## ScZr<sub>4</sub>Zn<sub>5</sub> (space group P4/mmm, no. 123), neutral Zr antisite on the Sc site, 40-atom supercell, referenced to the pure elements
r2SCAN meta-GGA results
E<sub>form</sub>: 0.2 eV

## La<sub>4</sub>SbTe<sub>7</sub> (space group P-4m2, no. 115), neutral vacant Te site (site 3 of 5), 24-atom supercell, referenced to the pure elements
HSE06 hybrid DFT results
remark: doubtful: it includes the strain energy of another functional's geometry
E<sub>form</sub>: 0.2 eV

## TaAu<sub>2</sub>Cu (space group P4/mmm, no. 123), neutral Ta antisite on the Cu site, 32-atom supercell, referenced to the pure elements
HSE06 hybrid DFT results
remark: doubtful: it includes the strain energy of another functional's geometry
E<sub>form</sub>: 1.4 eV

## ordered Sn<sub>0.6</sub>Ge<sub>0.4</sub>Se<sub>2</sub> (space group P-1, no. 2), neutral native Sn interstitial, 30-atom supercell, referenced to the pure elements
rVV10 results
E<sub>form</sub>: -0.7 eV

## RbGaPH (space group P3m1, no. 156), neutral vacant H site, 36-atom supercell, referenced to the pure elements
DFT (PBEsol) results
E<sub>form</sub>: 0.9 eV

## Ti<sub>4</sub>AuGaC<sub>2</sub> (space group P-6m2, no. 187), neutral vacant Ti site (site 2 of 2), 32-atom supercell, referenced to the pure elements
PET-OMAD-S (machine-learned potential) results
E<sub>form</sub>: 4.8 eV

## CaLaCo<sub>4</sub> (space group F-43m, no. 216), neutral La antisite on the Ca site, 24-atom supercell, referenced to the pure elements
optB88-vdW results
remark: doubtful: it includes the strain energy of another functional's geometry
E<sub>form</sub>: -0.4 eV

## MgCd<sub>5</sub>S<sub>6</sub> (space group R3, no. 146), neutral native Cd interstitial, 24-atom supercell, referenced to the pure elements
HSE06 hybrid DFT results
remark: doubtful: it includes the strain energy of another functional's geometry
E<sub>form</sub>: 2.8 eV